crystal, symmetry, system, lab value, theory, remark, result
Pb6MoO6(BO3)2, Cmcm, -, "Pb6MoO6(BO3)2 (phase not stated): density 7.546 g/cm³ (X-ray density, X-ray structure determination)", r2SCAN+rVV10, -, ρ 7.63 g/cm^3; E_hull (compound itself excluded from the hull) -8 meV/atom; crystal binding energy relative to isolated atoms 5.24 eV atom⁻¹
AuCu3-type ThSn3, Pm-3m, -, -, r2SCAN, -, formation energy per atom -0.4 eV atom⁻¹
cubic ReMgPb₂O₆, Fm-3m, -, -, r2SCAN, -, spectral width of the transparent region above the lowest plasmon frequency 1.95 eV; photon-energy span of the hyperbolic band 0.00 eV; CIELAB chroma C*ab 10; L* 53; a* 0.00; CIE b* -10
NaLi3MoO5, Cc, -, -, r2SCAN+rVV10, -, calculated band gap 3.2 eV
orthorhombic Sn₂CsCl₅, Ima2, -, -, HSE06, -, calculated band gap 3.9 eV
SnWO4, P213, -, -, "r2SCAN+rVV10 with independent particles and HSE06's gap, where absorption reaches 1 per μm", "by direct transitions alone, 0.02 eV above the indirect gap", threshold energy hν for an absorption coefficient of 1 per micron 4.62 eV
monoclinic NaCs₂AsO₄, P2₁/m, -, -, evGW0, -, calculated band gap 7.3 eV
rhombohedral MnNi₄O₅, R-3m, -, -, r2SCAN+U, -, ρ 6.48 g/cm^3; E_hull (compound itself excluded from the hull) 7 meV/atom
orthorhombic Al₅AsO₉, Cmc2₁, -, -, r2SCAN+rVV10, -, atomic volume 11 A^3/atom
trigonal ordered Sr₀.₅Ca₀.₅Si₂, P-3m1, -, -, r2SCAN, -, "maximum zone-center phonon frequency without the nonanalytic correction 432 1/cm; lowest optic-mode frequency ω_opt,min 106 1/cm; phonon ω_rms 250 1/cm"
tetragonal Na₂CsBN₂, I4/mmm, -, -, r2SCAN, -, high-frequency dielectric constant ε∞ 3.46; frequency of the softest optical mode at the Brillouin-zone center 95 1/cm; frequency of the highest optical mode at the Γ point (LO–TO splitting included) 1726 1/cm; mean polar phonon frequency 138 1/cm
hexagonal BeTiB, P6₃/mmc, non-spin-polarized, -, r2SCAN, -, atomic volume 10 A^3/atom
rhombohedral BaRaS₂, R-3m, -, -, "r2SCAN, averaged at 300 K", -, mean hole effective mass mh* 1.01 m0
CaSn, Cmmm, "wavelength: 555, thickness: 10", -, "PBEsol, from the optical spectrum", -, plasma frequency of the Drude term 5.20 eV
hexagonal LiBaCO₃F, P-6c2, -, -, HSE06+D3, -, atomic volume 13 A^3/atom
rhombohedral Rh₃ScH₂, R3m, -, -, linear response in PBEsol, -, EPC constant λ 0.33